According to r²SCAN, diffusion of interstitial P in CTi (space group Fm-3m, #225) (P on a C site with the C atom pushed out at rest, highest saddle for 3D diffusion, P coordinated by 2 C and 1 Ti, host Ti displaced from lattice sites) (remark: rough, from a coarse k-mesh) has a defect relaxation volume of 18.4 Å³. According to LAK ΔSCF on r2SCAN geometries, an O atom (neighbours Zn at 1.94 Å (which has 4 O), Zn at 2.03 Å (3 O), In at 2.11 Å (5 O), Zn at 2.22 Å (5 O); 3.25 Å from the defect) at an O vacancy (charge 0; the missing O was bonded to 3 In and 2 Zn; nearest metals Zn at 1.6 Å, In at 1.9 Å, In at 2.4 Å, Zn at 2.4 Å and In at 2.7 Å) in a-In-Zn-O (cation ratio In:Zn = 1:2) (remark: not checked against measurements; a learned potential made the glass; includes a lasting rearrangement of the glass) has an O 1s core-level shift (CLS) from the mean O binding energy in the pristine film of -0.42 eV. According to harmonic transition-state theory on optB88-vdW//rev-vdW-DF2, the surface reaction Si3H8_ad → SiH3SiHSiH3_ad + H_ad on Si-terminated WSi2(112) (tetragonal phase) in the presence of 12.9 coadsorbed O per nm² (1.24 nm² of surface per periodic cell) (remark: the same calculation in rev-vdW-DF2 missed its lab check on clean surfaces' barriers; the surface itself rearranges; it may split as it lands; may include a further rebuilding of the surface) has a log10 of the forward rate coefficient in s⁻¹ at 200 °C of -1.5, a log10 of the forward rate coefficient in s⁻¹ at 300 °C of 0.8 and a log10 of the forward rate coefficient in s⁻¹ at 400 °C of 2.5. According to r2SCAN + one-dimensional multiphonon theory with HSE06 coupling, a pair made of the H interstitial and a substitutional In impurity at the Hf site in baddeleyite-type HfO2 (spin magnetic moments of 0 and 1 μB in charge states 0 and -1, respectively) (remark: one charge is never the lowest (negative U); one charge would lose its carrier to a band; from an extrapolated curve; such values missed their lab check badly, and real capture can be far faster) has a direct multiphonon-emission cross section for conduction-band electron capture at 300 K, q = 0 of 2.7e-18 cm². According to HSE, a substitutional Au impurity at the Si site in zincblende GeSi (ordered alloy, lowest-energy configuration for each charge state) (remark: the spin is unsure; it may have changed its form; not checked against measurements) has a (+1/0) charge transition level above the VBM at -1% strain under uniaxial stress along [110], most favorable defect orientation of 0.153 eV. At the transition-state theory on r2SCAN+rVV10 level, the etch step (*O)2(*SiCl)SiCl + Cl(g) → (*O)2SiCl2 + *SiCl• (Cl• breaking the Si-Si dimer bond; O inserted in two of its back bonds) on Si(100)-(2×1), with one Cl on each dimer atom (1.18 nm² cell) (remark: this method missed its lab check on barriers; a lower path may exist; semilocal DFT tends to lower or remove radicals' barriers) shows a log10 k (k in s⁻¹) at 25 °C, starting from the adsorbed state of 6.6, a log10 k (k in s⁻¹) at 250 °C, starting from the adsorbed state of 9.1 and a log10 k (k in s⁻¹) at 600 °C, starting from the adsorbed state of 10.4. At the harmonic transition-state theory on RPBE//rev-vdW-DF2 level, the reaction MoH2(EtCp)2* → MoH2(EtCp)* + (EtCp)* on Mo(110) precovered with 9.1 O per nm² (1.75 nm² cell) (remark: may be too fast, as any rise to the separated fragments isn't counted) shows a log10 of the reactive uptake coefficient at 300 °C, excluding site blocking by the layer of -2.4. According to r2SCAN+rVV10, atomic N adsorbed on hydroxylated monoclinic ZrO2(-111), with 2.3 terminal OH, 2.3 bridging OH and 2.3 H2O per nm² (surface coverage 0.75 /nm²) (remark: at best metastable, as a reacted form is lower in r2SCAN+rVV10; a bond of the surface opens) has a length of the shortest adsorbate-to-surface N-Zr bond of 2.15 Å, a length of the shortest adsorbate-to-surface N-O bond of 1.32 Å and a shortest H···N hydrogen-bond distance (surface O-H donor) of 2.26 Å. At the ωB97X-D3(BJ) level, a reaction intermediate of PtH(CH3)(CO)2 + SiH4 → PtH2(CO)2 + SiH3CH3 (ligand exchange, gas phase) (singlet, containing the reactant's Pt–C bond and the product's Pt–H bond but no other reacting bond) shows a Pt–C distance (bond broken in the reaction) of 2.17 Å, a Mayer bond order for the platinum–carbon bond that undergoes cleavage in the reaction of 0.72, a Si–H distance (bond broken in the reaction) of 2.79 Å, a Mayer bond order for the silicon–hydrogen bond that undergoes cleavage in the reaction of 0.07, a platinum–hydrogen distance for the bond that the reaction forms of 1.63 Å and a Mayer bond order of the Pt–H bond formed in the reaction of 0.74. According to r2SCAN+rVV10, CuGaP2S6 (monolayer, CuInP2S6-type) (uniform polarization reversal at fixed lattice, starting with the dipole pointing up, s is the path length over all atoms) (remark: not checked against measurements) has an energy with respect to the initial configuration at s = 0.27 Å of 31.0 meV per 10-atom cell, an energy with respect to the initial configuration at s = 0.54 Å of 91.2 meV per 10-atom cell, an energy with respect to the initial configuration at s = 0.81 Å of 152.7 meV per 10-atom cell, an energy with respect to the initial configuration at s = 1.05 Å of 196.3 meV per 10-atom cell and an energy with respect to the initial configuration at s = 1.35 Å of 217.4 meV per 10-atom cell. According to HSE06+D3(BJ), S on O's site near the interface of amorphous HfO2 on monolayer MoS2 (6.0 Å into the amorphous HfO2 from interface 1, at a site bonded to 3 Hf) (remark: one site in one model; a metastable level; this method missed its lab check) has a +2/+1 transition energy above the valence-band top of single-layer MoS2 of 1.64 eV, an E_CBM(monolayer MoS2) − ε(+2/+1) of 0.48 eV, a (+2/+1) charge transition level above the VBM of amorphous HfO2 of 2.50 eV, a trap level (+2/+1) below EC of a-HfO2 of 3.05 eV, a +1/0 transition energy above the valence-band top of single-layer MoS2 of 0.43 eV and an E_CBM(monolayer MoS2) − ε(+1/0) of 1.69 eV. According to LAK on r2SCAN geometries, an O atom (bonded to 4 Zn; to 3 Zn without the defect; 3.85 Å from the defect) at interstitial H (charge -1; as a hydroxyl; nearest metals Ga at 2.3 Å, Ga at 2.5 Å, Ga at 2.5 Å, Zn at 3.0 Å and Zn at 3.5 Å) in a-Ga-Zn-O (cation ratio Ga:Zn = 1:2) (remark: such values missed their lab check; a learned potential made the glass; metals trap two of the electrons, and in HSE06 such forms are almost never as stable as charge +1) has a ¹⁷O C_Q of 1.76 MHz. At the r²SCAN level, a pair made of the H interstitial and a Mg substitutional in diamond (C) (charge -1, Cs symmetry, local vibrational mode: the 3rd highest of 4, mostly of atoms other than the defect's H and Mg) (remark: may depend on the cell's size and k-points) shows a mode KE fraction on one C at 1.78 Å from defect Mg (higher of 2 values) of 0.27, a squared amplitude of the normalised mass-weighted eigenvector on a C atom 1.78 Å from the defect Mg, smaller of 2 such values of 0.26, a fractional contribution of the defect's magnesium atom to the kinetic energy of the mode of 0.10, a fractional contribution of a nearby carbon atom to the kinetic energy of the mode (greater of 2 such contributions) of 0.05, a mode kinetic energy fraction on the smaller contributor of 2 nearby C atoms of 0.05 and a mode KE fraction on one C at 2.00 Å from defect Mg (higher of 2 values) of 0.03. At the r²SCAN level, a pair made of a substitutional Zn impurity at the In site and a substitutional N impurity at the O site in bixbyite In2O3 (q = -1, point group C1) shows a mean N–In distance (defect N to 3 In neighbours) of 2.141 Å and a total spin magnetic moment of 1 Bohr magnetons. According to rev-vdW-DF2//r2SCAN+rVV10, the reaction O-H* + O-Ta(NtBu)(NEt2)2* → (O)2Ta(NtBu)(NEt2)* + HNEt2 (later ligand exchange; following O-H* + Ta(NtBu)(NEt2)3 → O-Ta(NtBu)(NEt2)2* + HNEt2; the grafted Ta is bonded to two O of the surface) on amorphous InGaZnO4 with 6.9 OH/nm² (cell cross-section 1.16 nm² parallel to the surface) (remark: not checked against measurements; one patch of a glass that a learned potential made) has an energy change of reaction, final state = separated products of 1.14 eV, a reaction energy to the adsorbed products, before desorption of 0.76 eV and a product desorption energy of 0.38 eV. At the r2SCAN+rVV10 level, the reaction Si-O-H* + GaMe3 → Si-O-GaMe2* + CH4 (next cycle's ligand exchange; following O-H* + SiCl4 → O-SiCl3* + HCl and then O-SiCl3* + H2O → O-SiCl2(OH)* + HCl and then O-SiCl2(OH)* + H2O → O-SiCl(OH)2* + HCl and then O-SiCl(OH)2* + H2O → O-Si(OH)3* + HCl; the grafted Si is bonded to one O of the surface) on SiO2(101) (α-cristobalite, 4.9 single silanols/nm²) (calculated in a cell of 1.63 square nanometers) shows a TS bond length of the new H-C bond of 1.47 Å, a TS bond length of the new Ga-O bond of 2.06 Å, a TS bond length of the scissile O-H bond of 1.17 Å, a TS bond length of the scissile Ga-C bond of 2.16 Å and a lower bound on the magnitude of the TS imaginary frequency of 1136 1/cm. At the optB88-vdW//rev-vdW-DF2 level, the elementary step H2O* ⟶ OH* + H* on a Ru(0001) surface precovered with hexafluoroacetylacetonate at 1.3 nm⁻² (1.59 nm² cell, hfac: hexafluoroacetylacetonate) (remark: the same calculation in rev-vdW-DF2 missed its lab check on clean surfaces' barriers; the barrier may be too high, as the path starts above the reactants' lowest state) shows an activation energy (Ea) relative to the adsorbed reactant state of 1.39 eV and an activation barrier for the back reaction starting from separately adsorbed products of 1.42 eV. According to PBEsol ΔSCF on r2SCAN+rVV10 geometries, a surface Si atom (bonded to 4 Ni and Si, and to Si of the adsorbate; 0.1 Å above the adsorbate-free surface's top heavy atom; one of 2 alike) beside intact adsorbed SiCl2 on bare Pnma-NiSi(010) (shortest cell edge along b) (at a coverage of 0.89/nm²) (remark: its lab check passed, but had no case like this; the thin slab distorts; the surface is metastable, as it has a lower form; at best metastable, as a reacted form is lower) has a Si 2p3/2 core-level binding energy relative to EF (calibrated against one experimental peak) of 99.29 eV and a Si 2p3/2 BE shift from the substrate signal of -0.48 eV. According to PBEsol on HSE06 geometries, a pair made of a substitutional Ti impurity at the Mg site and a substitutional Sc impurity at the Mg site in rocksalt MgO (charge 0, spin 3/2, about C2v symmetry, nucleus: Ti with 6 O at 2.17 to 2.23 Å, part of the defect and with the most spin) (remark: transition-metal guests' couplings missed their lab check; much of the isotropic part may be the PAW potential's error; the orbital term is left out, and may be large) has a ⁴⁷Ti Fermi contact term a_iso of 18.6 MHz. At the ωB97X-D3(BJ) level, an intermediate of the gas-phase ligand exchange Hf(N(CH3)2)3Cp + AlCl3 → Hf(N(CH3)2)2CpCl + Al(N(CH3)2)Cl2 (spin singlet, new bonds made and old ones not yet broken, off-path) shows an entropy relative to the separated reactants at 298 K and 1 bar of -220.4 J/(mol K) and a net Hirshfeld charge on the first reactant moiety of 0.19 e. According to rev-vdW-DF2//r2SCAN+rVV10, the ligand transfer O* + SOF2 → O-SOF* + F*, which hands F to a top Zn atom (originally bonded to 3 O) on wurtzite-type ZnO(10-10), clean surface (simulation cell with a 1.34 nm² cross-section parallel to the surface) (remark: not checked against measurements) has an intrinsic barrier from the adsorbed state of 0.41 eV, an energy of the transition state relative to the isolated reactants of -0.36 eV and a barrier height for the reverse reaction of 1.50 eV. At the RPBE level, a 5-atom Nb cluster on Ti(0001) (unreacted with the surface) (remark: the same calculation in r2SCAN+rVV10 missed its lab check; the slab's magnetism may be an artefact) shows an E_upright/heaped − E_flat of 0.76 eV. At the r2SCAN on HSE06 geometries level, a pair made of a substitutional Cd impurity at the Ga site and a substitutional Cd impurity at the Ga site in zincblende GaP (charge state -1, total spin 1/2, approximate point group C2v) shows a summed spin population Σρ(Cd) of 0.07 electrons, a summed spin population Σρ(Ga) of 0.04 electrons and a summed spin population Σρ(P) of 0.89 electrons. According to LDA, an α-In2Se3-type monolayer of Ga2SeTe2 (Se-Ga-Te-Ga-Te from the bottom) (polar starting point (bottom metal in tetrahedra, top metal in octahedra), relaxed) (remark: not checked against measurements; rough, as the gap is nearly or fully closed; another form is lower than the polar one) has an energy of the valence band top measured from the vacuum level above of -4.911 eV and a conduction band minimum relative to the top vacuum level of -5.151 eV. According to r²SCAN, an unsupported nanowire of diameter 0.64 nm with its axis along [110], made of AlMo3 (space group Pm-3n, #223) (15 atoms per unit cell, composition Al4Mo11, competing magnetic state with local moments up to 0.05 μ_B summing to 0.29 μ_B) (remark: not checked against measurements; another spin state competes) has an area-normalized axial ballistic conductance of the wire at 300 K of 0.442 ×10¹⁵ S/m². According to HSE06 on r2SCAN geometries, an O atom (neighbours Ga at 1.85 Å (which has 4 O), Ga at 1.96 Å (4 O), Ga at 1.97 Å (4 O); 1.74 Å from the defect) at an O vacancy with one H 3.0 Å away (charge 0; as H on metal; the missing O was bonded to 3 Ga; the metals nearest to the vacant site are Ga at 1.6 Å, Ga at 1.8 Å, Ga at 2.2 Å, Ga at 3.5 Å and Ga at 3.5 Å) in a-In-Ga-O (cation ratio In:Ga = 1:5) (remark: a learned potential made the glass; this form is never the stable one in HSE06) has a s-orbital spin population in the atom's PAW sphere of 0.012 electrons and a np↑ − np↓ within the atomic PAW sphere of 0.054 electrons. At the ωB97M-V/SMD//B3LYP-D4 level, the reaction in which HBr cleaves the Ti–N bond of Ti(OH)3-NHTi(OH)3, a model fragment of an oxidised titanium nitride surface, in an aqueous medium (with 3 extra waters treated explicitly, 1 mol L⁻¹ preassembled etchant, metal first coordinates the incoming group) (remark: this method missed its lab check; no saddle was found, so a constrained structure stands in for it; includes the metal's uptake of water; the metal may hold too few waters; forms with a further bridge, which can be much lower, were left out) shows a G(TS2) − G(separated reactants) for the Ti–N bond-breaking step at 25 °C of -31.1 kJ/mol. According to PBEsol ΔSCF on HSE06 geometries, a Si atom (bonded to 4 Si at 2.36 to 2.38 Å; 5.6 Å from the defect's centre; 1.7 Å into the Si from the Si/SiO2 interface at the channel's upper face) at interstitial H (charge 0; spin moment 1 μB; 1.4 Å into the amorphous SiO2 from the Si/SiO2 interface at the channel's upper face) in a stack of Si(001)/SiO2/HfO2 stack (remark: atoms' shifts narrowly missed their lab check; one small model of the interface; the mean of any spin-split line; the frozen core made Si's shifts 12% too large in test molecules) has a ΔEB(Si 2p) relative to the same atom in the defect-free system of -0.01 eV. According to r²SCAN, an O atom (bonded to 1 Ga and 2 Zn; to 1 Ga and 3 Zn without the defect; 1.96 Å from the defect) at interstitial H (charge +1; as a hydroxyl; nearest metals Ga at 2.4 Å, Ga at 2.5 Å, Ga at 2.6 Å, Zn at 2.9 Å and Zn at 3.1 Å) in a-Ga-Zn-O (cation ratio Ga:Zn = 1:1) (remark: not checked against measurements; a learned potential made the glass; includes a lasting rearrangement of the glass; without the cell's charged background, about 0.2 eV higher per unit of positive charge; with the core hole its sign may differ) has an initial-state contribution to the O 1s binding energy shift from the average over O atoms in the defect-free film of -0.10 eV and a change in the atom's initial-state O 1s binding energy on introducing the defect of 0.19 eV. According to rev-vdW-DF2, the reaction TiCpCl3(g) + 7/2 SiH4(g) → TiSi2(s) + CpH(g) + 3/2 SiCl2(g) + 13/2 H2(g) (remark: this method missed its lab check, putting depositions too far uphill) has an electronic contribution to the reaction energy of 2.48 eV, a reaction free energy at 200 °C with each gas at 1 bar of -0.32 eV, a reaction free energy at 300 °C with each gas at 1 bar of -0.84 eV and a reaction free energy at 400 °C with each gas at 1 bar of -1.39 eV. At the r2SCAN with semicore states level, a Zn atom (bonded to 4 O at 1.88 to 2.19 Å) in amorphous Ga-Zn oxide (Ga:Zn = 5:1) (defect-free, quenched sample 8) (remark: such values missed their lab check; a learned potential made the glass) shows a ⁶⁷Zn quadrupole coupling constant (C_Q) of 32.9 MHz. At the r2SCAN ΔSCF level, a pair made of a substitutional S impurity at the N site and a substitutional Li impurity at the Al site in wurtzite AlN (charge -1, atom: Al with 3 N at 1.86 to 1.87 Å and 1 S at 2.18 Å, 2.2 Å from the defect) (remark: such values missed their lab check, which had only other elements) shows a ΔBE(Al 2p) vs. defect-free bulk of -0.33 eV, an Al 2p BE shift due to initial-state effects, relative to the perfect lattice of -0.22 eV and a core-hole screening component of the aluminum 2p XPS chemical shift vs. the defect-free crystal of -0.11 eV.